the gas-phase protolysis GaH(CH3)2 + H2 → GaH2(CH3) + CH4 by ωB97X-D3(BJ) => Ga-H distance (new bond in the first product) 1.57 Å, Ga-H Mayer bond order (new bond in the first product) 0.95, Hirshfeld charge on the Ga in the first product 0.43 e, H-C distance (new bond in the second product) 1.10 Å, H-C Mayer bond order (new bond in the second product) 1.00